Computed values

amorphous InGaZnO4 of low density (4.75 g/cm³), O atom (bonded to 2 In, 1 Ga and 1 Zn; 2.77 Å from the defect) at an O vacancy (charge +2; the missing O was bonded to 1 In, 1 Ga and 2 Zn; nearest metals Zn at 2.0 Å, Ga at 2.1 Å, Zn at 2.1 Å, In at 2.9 Å and Zn at 3.1 Å) by LAK on r2SCAN geometries (remark: such values missed their lab check; a learned potential made the glass) -> C_Q (e²qQ/h) of ¹⁷O 2.34 MHz